First-principles data

HSE06 hybrid DFT run on B1 PuSb(001) surface, slab thickness = 12.3 Å finished: density of states within about 0.2 eV of the Fermi energy = 0.119 states/eV per atom, spin polarisation near the Fermi level = 72.36 %, maximum site-projected spin moment = 4.882 μ_B
r2SCAN meta-GGA run on SrCaAuAl (space group Amm2) finished: density of states within about 0.2 eV of the Fermi energy = 0.793 states/eV per atom, mean carrier speed at the Fermi energy = 4.413 10⁵ m/s
HSE03 run on Nb5Se4(110) surface (space group I4/m), slab thickness = 13.9 Å finished: density of states within about 0.2 eV of the Fermi energy = 0.361 states/eV per atom
HSE06 hybrid DFT run on YbRu2Si2(100) surface (space group I4/mmm), slab thickness = 6.2 Å (remark: doubtful) finished: density of states within about 0.2 eV of the Fermi energy = 0.399 states/eV per atom
DFT (PBEsol) run on WRu3(100) surface (space group I4/mmm), slab thickness = 5.7 Å finished: density of states within about 0.2 eV of the Fermi energy = 1.214 states/eV per atom
HSE06 hybrid DFT run on AuSn(100) surface (space group Pnma), slab thickness = 8.7 Å (remark: doubtful) finished: density of states within about 0.2 eV of the Fermi energy = 0.338 states/eV per atom
HSE06 hybrid DFT run on MgAu8Al2(001) surface (space group C2/m), slab thickness = 12.4 Å finished: density of states within about 0.2 eV of the Fermi energy = 0.222 states/eV per atom
WC run on Nb5Ru3 (space group P4/mmm) finished: density of states within about 0.2 eV of the Fermi energy = 1.196 states/eV per atom
DFT (PBEsol) run on Ti3AgTe6 (space group R-3) finished: density of states within about 0.2 eV of the Fermi energy = 0.620 states/eV per atom
DFT (PBEsol) run on Ta4WCr(110) surface (space group P4/mmm), slab thickness = 4.5 Å (remark: doubtful) finished: density of states within about 0.2 eV of the Fermi energy = 1.318 states/eV per atom
vdW-DF2 run on ScZrIn (space group P63/mmc), (10-10) surface, 4.3 Å film (remark: doubtful: the cells may differ in a second way, such as a distortion that only some of them made, so their differences needn't come from the stated change) finished: density of states within about 0.2 eV of the Fermi energy = 1.819 states/eV per atom
DFT-LDA run on YNiZn3 (space group P21/m), (010) surface, 6.0 Å film finished: density of states within about 0.2 eV of the Fermi energy = 0.565 states/eV per atom
DFT (PBEsol) run on LaCoPdP2(110) surface (space group P4/nmm), slab thickness = 4.1 Å finished: density of states within about 0.2 eV of the Fermi energy = 0.476 states/eV per atom
DFT (PBEsol) run on Pu2Pt2In (space group P4/mbm) (remark: not the ground state) finished: density of states within about 0.2 eV of the Fermi energy = 3.155 states/eV per atom, spin polarisation near the Fermi level = 81.30 %, maximum site-projected spin moment = 4.709 μ_B
DFT (PBEsol) run on HfCu2(10-11) surface (space group P6/mmm), slab thickness = 11.2 Å finished: density of states within about 0.2 eV of the Fermi energy = 0.661 states/eV per atom
r2SCAN+D3(BJ) run on Ti3RhZn2 (space group P4mm) finished: density of states within about 0.2 eV of the Fermi energy = 0.594 states/eV per atom
DFT-LDA run on PtPd2Al(101) surface (space group I4/mcm), slab thickness = 11.1 Å finished: density of states within about 0.2 eV of the Fermi energy = 0.604 states/eV per atom
HSE06 hybrid DFT run on Ta3W4Mo(110) surface (space group P4/mmm), slab thickness = 11.3 Å finished: density of states within about 0.2 eV of the Fermi energy = 0.515 states/eV per atom
r2SCAN+SOC run on CuAuSn(100) surface (space group I4/mmm), slab thickness = 4.1 Å (remark: doubtful) finished: density of states within about 0.2 eV of the Fermi energy = 0.392 states/eV per atom
r2SCAN+D3(BJ)-ATM run on MgLaSc2Pd4 (space group R-3m), (11-20) surface, 11.4 Å film finished: density of states within about 0.2 eV of the Fermi energy = 0.681 states/eV per atom
r2SCAN+D3(BJ) run on TaPt (space group P4/nmm), (110) surface, 7.1 Å film (remark: doubtful) finished: density of states within about 0.2 eV of the Fermi energy = 0.679 states/eV per atom
DFT-LDA run on FePdNi4(110) surface (space group C2/m), slab thickness = 6.4 Å finished: density of states within about 0.2 eV of the Fermi energy = 1.286 states/eV per atom, spin polarisation near the Fermi level = -73.86 %, maximum site-projected spin moment = 2.926 μ_B
BEEF-vdW run on Pt3Si(001) surface (space group Pnma), slab thickness = 13.8 Å finished: density of states within about 0.2 eV of the Fermi energy = 0.441 states/eV per atom
DFT-LDA run on ScZrCu4Ga2 (space group P-6m2) finished: density of states within about 0.2 eV of the Fermi energy = 0.433 states/eV per atom
r2SCAN meta-GGA run on Ti2Nb2CN3 (space group P4/mmm), (110) surface, 10.8 Å film finished: density of states within about 0.2 eV of the Fermi energy = 0.395 states/eV per atom
r2SCAN+rVV10 run on AuNiSb(110) surface (space group F-43m), slab thickness = 8.5 Å finished: density of states within about 0.2 eV of the Fermi energy = 0.527 states/eV per atom
HSE06 hybrid DFT run on Au6GeBi2 (space group P-3m1) finished: density of states within about 0.2 eV of the Fermi energy = 0.283 states/eV per atom
r2SCAN meta-GGA run on Sr3Mg2(110) surface (space group P4/mmm), slab thickness = 11.8 Å finished: density of states within about 0.2 eV of the Fermi energy = 1.066 states/eV per atom
r2SCAN+rVV10 run on HfZrTi2N4(110) surface (space group P4mm), slab thickness = 8.8 Å finished: density of states within about 0.2 eV of the Fermi energy = 0.444 states/eV per atom
r2SCAN+rVV10 run on TaPt2Ni(100) surface (space group Pmmn), slab thickness = 11.0 Å finished: density of states within about 0.2 eV of the Fermi energy = 0.477 states/eV per atom
DFT (PBEsol) run on TiTa (space group P4/nmm), (100) surface, 11.4 Å film finished: density of states within about 0.2 eV of the Fermi energy = 1.533 states/eV per atom
DFT (PBEsol) run on FePt (space group C2/m), (100) surface, 8.6 Å film finished: density of states within about 0.2 eV of the Fermi energy = 0.900 states/eV per atom, spin polarisation near the Fermi level = -55.01 %, maximum site-projected spin moment = 2.941 μ_B